Simulation summary

We ran r²SCAN+U on ErCoO3 in Pnma and found that its average electron effective mass is 1.40 mₑ.
We ran r²SCAN+U on LuFeO3 in #185 and found that its average electron effective mass is 6.80 mₑ.
When KNb3O6(TeO3)2 in #57 is calculated with r2SCAN meta-GGA, the average electron effective mass is 1.50 mₑ.
When KU3O9 in Cmmm is calculated with r²SCAN+U, the average electron effective mass is 28.00 mₑ.